r2SCAN on HSE06 geometries run on wurtzite GaN (space group P63mc), pair made of Ga-site Mn and Ga-site Al (Mn_Ga–Al_Ga), charge -1, spin 5/2, about C1 symmetry, nucleus: Ga with 4 N at 1.90 to 1.96 Å, 3.18 Å from the atom with the most spin finished: ⁶⁹Ga nuclear quadrupole coupling eQV_zz/h = -12.6 MHz, Voronoi spin population of the atom = 0.011 electrons